First-principles data

Crystal  Space group  Case  Functional  Remark  GSFE at full slip (normal relaxation only) [mJ/m²]
rhodium aluminide (RhAl)  Pm-3m  glide on (110) with slip vector 1/2[1-11], 3% tensile strain normal to the plane, including the work done against the constant normal stress  PBEsol on r²SCAN geometries  not checked against measurements  941